Simulation summary

low-density a-InGaZnO4 (ρ = 5.53 g/cm³), Zn atom (bonded to 4 O; 3.69 Å from the defect) at an O vacancy (charge +2; the missing O was bonded to 2 In and 1 Ga; nearest metals In at 2.1 Å, In at 2.5 Å, Ga at 2.6 Å, Ga at 3.2 Å and Zn at 3.6 Å) by r²SCAN (remark: not checked against measurements; a learned potential made the glass; includes a lasting rearrangement of the glass; without the cell's charged background, about 0.2 eV higher per unit of positive charge; with the core hole its sign may differ) => initial-state zinc 1s core-electron binding energy minus its mean value in the film without defects -0.08 eV, initial-state contribution to the Zn 1s binding energy shift, referenced to the same atom with no defect present 0.08 eV
a-InZnO (In:Zn = 1:3), Zn atom (bonded to 4 O; 2.31 Å from the defect) at interstitial H (charge -1; as a hydroxyl; nearest metals Zn at 2.3 Å, Zn at 2.4 Å, In at 2.7 Å, Zn at 2.7 Å and Zn at 2.8 Å) by r²SCAN (remark: not checked against measurements; a learned potential made the glass; it may ionize in a larger cell; metals trap two of the electrons, and in HSE06 such forms are almost never as stable as charge +1; without the cell's charged background, about 0.2 eV higher per unit of positive charge; with the core hole its sign may differ) => initial-state zinc 1s core-electron binding energy minus its mean value in the film without defects -0.11 eV, initial-state contribution to the Zn 1s binding energy shift, referenced to the same atom with no defect present 0.01 eV